We ran DFT (r2SCAN) on InNi2Y2 (space group P4/mbm) and found that its volume per atom is 20 Å³/atom.

We ran DFT (r2SCAN) on Ir5Ru4 (space group I4/mmm) and found that its volume per atom is 14 Å³/atom.

We ran HSE06+D3 on Bi2WO4(TeO3)2 (space group C2/c) and found that its volume per atom is 14 Å³/atom.

When Al15Zn16BiO16N16 (space group Cm) is calculated with r2SCANh, the volume per atom is 11 Å³/atom.